DFT results

* trigonal ordered HfS0.4Se1.2Te0.4 (#156), point defect P_Te (site 1 of 2), 1 out of 6: rVV10 ΔE_sub 0.79 eV
* rhombohedral Mg2BeCdS4 (#160), point defect In_Cd (site 1 of 2), 1 out of 6: HSE06 hybrid DFT (remark: doubtful: it includes the strain energy of another functional's geometry) ΔE_sub 1.41 eV
* CoAg3Zn4 (P4/mmm): MACE-MPA-0 (machine-learned potential) E_f -0.03 eV per atom
* orthorhombic ordered In0.2Ga0.8P0.2As0.8(010) (#44), 8.1 Å thin film: HSE06 hybrid DFT ionization potential (IP) 5.35 eV